| Compound | System | Method | Remark | Result |
|---|---|---|---|---|
| the reaction cyclo[CCHCH(O)CHCHCH]* + O* → cyclo[CCCH(O)CHCHCH]* + OH* on Rh(211) | - | harmonic transition-state theory on optB88-vdW//rev-vdW-DF2 | the same calculation in rev-vdW-DF2 missed its lab check on barriers | log10 of the forward rate coefficient in s⁻¹ per surface site at 200 °C, for unit coverages of the reactants 1.7; log10 of the forward rate coefficient in s⁻¹ per surface site at 300 °C, for unit coverages of the reactants 3.7; log10 of the forward rate coefficient in s⁻¹ per surface site at 400 °C, for unit coverages of the reactants 5.1; log10 of the reverse rate constant in s⁻¹ at 300 °C, per site at unit coverages -0.6 |
| surface reaction cyclo[C(CH2CH3)(O)CCHCHCHCH](ads) → cyclo[C(CH2CH3)(O)CCCHCHCH](ads) + H(ads) on Mo(321) | - | harmonic transition-state theory on r2SCAN+rVV10//rev-vdW-DF2 | the same calculation in rev-vdW-DF2 missed its lab check on barriers | log10(kf/s⁻¹) at 200 °C 6.9; log10(kf/s⁻¹) at 300 °C 8.0; log10(kf/s⁻¹) at 400 °C 8.9; log10 of the reverse rate constant in s⁻¹ at 300 °C, per site at unit coverages -0.8 |
| the reaction RuO3* → RuO2* + O* on Ru(0001) precovered with 3.9 C per nm² | 1.02 nm² cell | harmonic transition-state theory on optB88-vdW//rev-vdW-DF2 | the same calculation in rev-vdW-DF2 missed its lab check on clean surfaces' barriers; the layer rearranges into a higher form than its reference, and a lower one may exist; an adsorbed state may be short-lived; the search may have missed a lower arrangement of the layer | log10(kf/s⁻¹) at 200 °C 12.3; log10(kf/s⁻¹) at 300 °C 12.5; log10(kf/s⁻¹) at 400 °C 12.6 |
| conversion of adsorbed CH3CH and adsorbed oxygen into adsorbed CH2CH and adsorbed OH on Ir(111) | - | harmonic transition-state theory on rev-vdW-DF2 | this method missed its lab check on barriers | log10 of the forward rate coefficient in s⁻¹ per surface site at 200 °C, for unit coverages of the reactants 2.6; log10 of the forward rate coefficient in s⁻¹ per surface site at 300 °C, for unit coverages of the reactants 4.4; log10 of the forward rate coefficient in s⁻¹ per surface site at 400 °C, for unit coverages of the reactants 5.7; log10 of the reverse rate constant in s⁻¹ at 300 °C, per site at unit coverages 4.3 |
| SiClI2(ads) → SiClI(ads) + I(ads) on hexagonal MoSi2(10-11) (Si termination) | - | harmonic transition-state theory on rev-vdW-DF2 | this method missed its lab check on barriers; the surface itself rearranges | log10(kf/s⁻¹) at 200 °C 11.9; log10(kf/s⁻¹) at 300 °C 12.1; log10(kf/s⁻¹) at 400 °C 12.2; log10 of the reverse rate constant in s⁻¹ at 300 °C, per site at unit coverages 3.9 |